compound  space group  system  method  hole effective mass (harmonic mean over directions) [m₀]
phosphorus triiodide  No. 148  -  rev-vdW-DF2  1.488
YSnSbS4  -  ultrathin sheet  DFT (PBEsol)  0.302